First-principles data

Q: What does r2SCAN with HSE06 band edges give for the germanium self-interstitial (Ge_i) in cubic pyrochlore Y2Ge2O7 (growth conditions giving the lowest defect formation energy) (remark: further charges may be stable)?
A: The E_form (E_F at midgap) is 3.59 eV.

Q: What does r2SCAN with HSE06 band edges give for nickel incorporated on the titanium sublattice (NiTi) in PbTiO3 [C2/c] (site 4e, (x, y, z) = (0, 0.7, 0.25), μ limit with the lowest defect E_form) (remark: further charges may be stable)?
A: The E_form (E_F at midgap) is 0.64 eV.